Q: What does r²SCAN+rVV10 give for InCu2Sr2 in No. 166?
A: The weighted surface energy of the Wulff shape is 0.61 J/m^2, the dominant facet family's share of the equilibrium crystal shape (ECS) area is 42 %, the equilibrium morphology flatness is 2.027, the elongation ratio of the Wulff shape is 1, the sphericity (Wulff construction) is 0.86 and the energy of formation of a 5 nm nanocrystal is 0.003 eV/atom.

Q: What does r2SCAN give for Ir3Cr in No. 194?
A: The weighted surface energy of the Wulff shape is 2.82 J/m^2, the dominant facet family's share of the equilibrium crystal shape (ECS) area is 43 %, the equilibrium morphology flatness is 1.05, the elongation ratio of the Wulff shape is 1, the sphericity (Wulff construction) is 0.96 and the energy of formation of a 5 nm nanocrystal is 0.094 eV/atom.

Q: What does r2SCAN give for K2Hg6Sn in P-3m1?
A: The weighted surface energy of the Wulff shape is 0.29 J/m^2, the dominant facet family's share of the equilibrium crystal shape (ECS) area is 41 %, the equilibrium morphology flatness is 1, the elongation ratio of the Wulff shape is 1.14, the sphericity (Wulff construction) is 0.95 and the energy of formation of a 5 nm nanocrystal is -0.164 eV/atom.

Task: estimate the r2SCAN result for IrTa8 in No. 148.
Answer: weighted surface energy of the Wulff shape 2.77 J/m^2, equilibrium morphology flatness 1, elongation ratio of the Wulff shape 1.02, sphericity (Wulff construction) 0.95 and energy of formation of a 5 nm nanocrystal 0.169 eV/atom

Q: What does r²SCAN+rVV10 give for WMnCu6Se8 in No. 216?
A: The weighted surface energy of the Wulff shape is 0.53 J/m^2, the dominant facet family's share of the equilibrium crystal shape (ECS) area is 50 %, the equilibrium morphology flatness is 1, the elongation ratio of the Wulff shape is 1, the sphericity (Wulff construction) is 0.943 and the energy of formation of a 5 nm nanocrystal is -0.265 eV/atom.

Task: estimate the r²SCAN+rVV10 result for Sc4AsTe3 in No. 194.
Answer: weighted surface energy of the Wulff shape 0.96 J/m^2, dominant facet family's share of the equilibrium crystal shape (ECS) area 46 %, equilibrium morphology flatness 1, elongation ratio of the Wulff shape 1.21, sphericity (Wulff construction) 0.93 and energy of formation of a 5 nm nanocrystal -1.278 eV/atom

Task: estimate the PBEsol result for Zr3C2 in No. 166.
Answer: weighted surface energy of the Wulff shape 1.92 J/m^2, dominant facet family's share of the equilibrium crystal shape (ECS) area 39 %, equilibrium morphology flatness 1.45, elongation ratio of the Wulff shape 1, sphericity (Wulff construction) 0.87 and energy of formation of a 5 nm nanocrystal -0.538 eV/atom

Q: What does r²SCAN+rVV10 give for BeZn3S4 in No. 121?
A: The weighted surface energy of the Wulff shape is 0.722 J/m^2, the dominant facet family's share of the equilibrium crystal shape (ECS) area is 68 %, the equilibrium morphology flatness is 1.02, the elongation ratio of the Wulff shape is 1, the sphericity (Wulff construction) is 0.90 and the energy of formation of a 5 nm nanocrystal is -0.925 eV/atom.

Q: What does r2SCAN give for Ni2ZrY in No. 51?
A: The weighted surface energy of the Wulff shape is 1.44 J/m^2, the dominant facet family's share of the equilibrium crystal shape (ECS) area is 38 %, the equilibrium morphology flatness is 1.06, the elongation ratio of the Wulff shape is 1.08, the sphericity (Wulff construction) is 0.94 and the energy of formation of a 5 nm nanocrystal is -0.156 eV/atom.

Q: What does r2SCAN give for Ni4Mn in No. 65?
A: The weighted surface energy of the Wulff shape is 2.292 J/m^2, the equilibrium morphology flatness is 1.01, the elongation ratio of the Wulff shape is 1.01, the sphericity (Wulff construction) is 0.93 and the energy of formation of a 5 nm nanocrystal is 0.043 eV/atom.

Q: What does r2SCAN give for O3-VNaO2?
A: The weighted surface energy of the Wulff shape is 0.88 J/m^2, the dominant facet family's share of the equilibrium crystal shape (ECS) area is 94.7 %, the equilibrium morphology flatness is 1, the elongation ratio of the Wulff shape is 1.02 and the energy of formation of a 5 nm nanocrystal is -2.323 eV/atom.

Q: What does r²SCAN+rVV10 give for Rh4BaAs12 in No. 204?
A: The weighted surface energy of the Wulff shape is 0.96 J/m^2, the equilibrium morphology flatness is 1, the elongation ratio of the Wulff shape is 1, the sphericity (Wulff construction) is 0.91 and the energy of formation of a 5 nm nanocrystal is -0.442 eV/atom.

Task: estimate the LDA result for Y2C in R-3m.
Answer: weighted surface energy of the Wulff shape 1.06 J/m^2, equilibrium morphology flatness 1.47, elongation ratio of the Wulff shape 1, sphericity (Wulff construction) 0.88 and energy of formation of a 5 nm nanocrystal -0.132 eV/atom

Task: estimate the r²SCAN+rVV10 result for Bi2La2Ca in No. 139.
Answer: weighted surface energy of the Wulff shape 0.72 J/m^2, equilibrium morphology flatness 1, elongation ratio of the Wulff shape 1.03 and energy of formation of a 5 nm nanocrystal -0.838 eV/atom

Q: What does r2SCAN give for TaHfGe in No. 139?
A: The weighted surface energy of the Wulff shape is 2.11 J/m^2, the dominant facet family's share of the equilibrium crystal shape (ECS) area is 55 %, the equilibrium morphology flatness is 1.095, the elongation ratio of the Wulff shape is 1, the sphericity (Wulff construction) is 0.93 and the energy of formation of a 5 nm nanocrystal is -0.321 eV/atom.

Task: estimate the PBEsol result for MoTaN in No. 129.
Answer: weighted surface energy of the Wulff shape 2.17 J/m^2, dominant facet family's share of the equilibrium crystal shape (ECS) area 44 %, equilibrium morphology flatness 1.686, elongation ratio of the Wulff shape 1, sphericity (Wulff construction) 0.82 and energy of formation of a 5 nm nanocrystal -0.655 eV/atom

Q: What does r2SCAN give for Fe4Ni3 in I4/mmm?
A: The weighted surface energy of the Wulff shape is 2.47 J/m^2, the dominant facet family's share of the equilibrium crystal shape (ECS) area is 37 %, the equilibrium morphology flatness is 1, the elongation ratio of the Wulff shape is 1.012, the sphericity (Wulff construction) is 0.96 and the energy of formation of a 5 nm nanocrystal is 0.135 eV/atom.

Q: What does r2SCAN give for Ga2NiLa in No. 65?
A: The weighted surface energy of the Wulff shape is 1.207 J/m^2, the equilibrium morphology flatness is 1.04, the elongation ratio of the Wulff shape is 1.12, the sphericity (Wulff construction) is 0.94 and the energy of formation of a 5 nm nanocrystal is -0.482 eV/atom.

Q: What does PBEsol give for GaZn3Sr in No. 107?
A: The weighted surface energy of the Wulff shape is 0.929 J/m^2, the dominant facet family's share of the equilibrium crystal shape (ECS) area is 47 %, the equilibrium morphology flatness is 1.07, the elongation ratio of the Wulff shape is 1, the sphericity (Wulff construction) is 0.95 and the energy of formation of a 5 nm nanocrystal is -0.151 eV/atom.

Task: estimate the r²SCAN+rVV10 result for NbHTe2 in No. 194.
Answer: weighted surface energy of the Wulff shape 0.40 J/m^2, dominant facet family's share of the equilibrium crystal shape (ECS) area 72 %, equilibrium morphology flatness 6.35, elongation ratio of the Wulff shape 1, sphericity (Wulff construction) 0.57 and energy of formation of a 5 nm nanocrystal -0.440 eV/atom

Task: estimate the r2SCAN result for NbCuTe2 in No. 11.
Answer: weighted surface energy of the Wulff shape 0.37 J/m^2, dominant facet family's share of the equilibrium crystal shape (ECS) area 56 %, equilibrium morphology flatness 2.4, elongation ratio of the Wulff shape 1.16, sphericity (Wulff construction) 0.76 and energy of formation of a 5 nm nanocrystal -0.318 eV/atom

Q: What does r2SCAN give for HgSb2 in No. 164 (remark: with most of the surface rearranged)?
A: The weighted surface energy of the Wulff shape is 0.26 J/m^2, the dominant facet family's share of the equilibrium crystal shape (ECS) area is 39 %, the equilibrium morphology flatness is 1.24, the elongation ratio of the Wulff shape is 1, the sphericity (Wulff construction) is 0.95 and the energy of formation of a 5 nm nanocrystal is 0.101 eV/atom.

Q: What does r²SCAN+rVV10 give for La5Sr3Li4O12 in No. 6?
A: The weighted surface energy of the Wulff shape is 1.04 J/m^2, the dominant facet family's share of the equilibrium crystal shape (ECS) area is 20 %, the equilibrium morphology flatness is 1.141, the elongation ratio of the Wulff shape is 1.04, the sphericity (Wulff construction) is 0.92 and the energy of formation of a 5 nm nanocrystal is -2.927 eV/atom.

Task: estimate the r2SCAN result for magnesium peroxide in No. 205 (face: (1 1 1)).
Answer: weighted surface energy of the Wulff shape 1.05 J/m^2, dominant facet family's share of the equilibrium crystal shape (ECS) area 100 %, equilibrium morphology flatness 1, elongation ratio of the Wulff shape 1, sphericity (Wulff construction) 0.806 and energy of formation of a 5 nm nanocrystal -1.798 eV/atom

Q: What does r²SCAN+D4 give for Zr5As2Te4 in C2/m?
A: The weighted surface energy of the Wulff shape is 0.67 J/m^2, the dominant facet family's share of the equilibrium crystal shape (ECS) area is 41 %, the equilibrium morphology flatness is 1.44, the elongation ratio of the Wulff shape is 1.03, the sphericity (Wulff construction) is 0.84 and the energy of formation of a 5 nm nanocrystal is -1.033 eV/atom.

Q: What does r2SCAN give for ScMoB4 in P6/mmm?
A: The weighted surface energy of the Wulff shape is 2.28 J/m^2, the equilibrium morphology flatness is 1, the elongation ratio of the Wulff shape is 1.02, the sphericity (Wulff construction) is 0.92 and the energy of formation of a 5 nm nanocrystal is -0.531 eV/atom.

Task: estimate the r²SCAN+rVV10 result for MnTl2GeTe4 in No. 121 (face: (1 1 2)).
Answer: weighted surface energy of the Wulff shape 0.37 J/m^2, dominant facet family's share of the equilibrium crystal shape (ECS) area 33 %, equilibrium morphology flatness 1, elongation ratio of the Wulff shape 1.81, sphericity (Wulff construction) 0.92 and energy of formation of a 5 nm nanocrystal -0.243 eV/atom

Task: estimate the r2SCAN result for Ti3GeN2 in No. 194 (face: (1 0 0)).
Answer: weighted surface energy of the Wulff shape 1.83 J/m^2, dominant facet family's share of the equilibrium crystal shape (ECS) area 37 %, equilibrium morphology flatness 1, elongation ratio of the Wulff shape 1.47, sphericity (Wulff construction) 0.93 and energy of formation of a 5 nm nanocrystal -1.335 eV/atom

Q: What does PBEsol give for iron digermanide in No. 140?
A: The weighted surface energy of the Wulff shape is 1.38 J/m^2, the equilibrium morphology flatness is 1.11, the elongation ratio of the Wulff shape is 1, the sphericity (Wulff construction) is 0.94 and the energy of formation of a 5 nm nanocrystal is -0.004 eV/atom.

Q: What does r2SCAN give for Rh3Sc2Li in No. 123?
A: The weighted surface energy of the Wulff shape is 1.678 J/m^2, the dominant facet family's share of the equilibrium crystal shape (ECS) area is 21 %, the equilibrium morphology flatness is 1.3, the elongation ratio of the Wulff shape is 1, the sphericity (Wulff construction) is 0.95 and the energy of formation of a 5 nm nanocrystal is -0.563 eV/atom.

Task: estimate the r2SCAN result for BiZnSb in No. 12.
Answer: weighted surface energy of the Wulff shape 0.13 J/m^2, dominant facet family's share of the equilibrium crystal shape (ECS) area 53 %, equilibrium morphology flatness 1.862, elongation ratio of the Wulff shape 1.2 and energy of formation of a 5 nm nanocrystal 0.191 eV/atom

Task: estimate the r2SCAN result for TaZrSi in No. 62.
Answer: weighted surface energy of the Wulff shape 2.40 J/m^2, dominant facet family's share of the equilibrium crystal shape (ECS) area 25 %, equilibrium morphology flatness 1.05, elongation ratio of the Wulff shape 1.02, sphericity (Wulff construction) 0.96 and energy of formation of a 5 nm nanocrystal -0.445 eV/atom